r2SCAN+rVV10 gives a vanadium adatom on iridium (100) a distance to the nearest Ir atom (at its lowest site) of 2.39 Å, a height above the clean surface's outermost atom (at its lowest site) of 1.50 Å, a Bader charge (at its lowest site) of 1.16 e and a magnitude of its Hirshfeld spin moment (at its lowest site) of 0.00 μB.